First-principles data

crystal & case & functional & remark & result \\
\hline
breaking of the In-O bond in a cluster model of In$_2$O$_3$, InF$_2$(H$_2$O)-OIn(OH)$_2$(H$_2$O), on reaction with HCl in the aqueous phase & 3 extra explicit H2O, [preassociated etchant] = 1 M, via initial coordination of the entering group to the metal & ωB97M-V/SMD//B3LYP-D4 & this method missed its lab check; the metal has fewer neighbors than in many solids, so may react far more easily than its film; the metal may hold too few waters; ωB97M-V's barriers on metals are below measured ones; forms with a further bridge, which can be much lower, were left out & Gibbs free energy barrier at 25 °C (largest rise from the reactants or any preceding minimum) 53.4 kJ mol⁻¹; log10 of the Eyring rate constant per bond (s⁻¹) at 25 °C and 1 M preassociated etchant 3.4 \\
am-Ga$_2$O$_3$ & Ga atom (bonded to 4 O; to 5 O without the defect; 3.80 Å from the defect) at interstitial H (charge -1; as H on metal; nearest metals Ga at 1.5 Å, Ga at 2.9 Å, Ga at 2.9 Å, Ga at 3.0 Å and Ga at 3.3 Å) & r²SCAN & not checked against measurements; a learned potential made the glass; usually not the lowest form at this charge; without the cell's charged background, about 0.2 eV higher per unit of positive charge; with the core hole its sign may differ & initial-state Ga 1s core-level binding energy shift relative to the Ga average in the defect-free film -0.26 eV; initial-state Ga 1s core-level shift (CLS) from the same atom's binding energy in the pristine structure -0.16 eV \\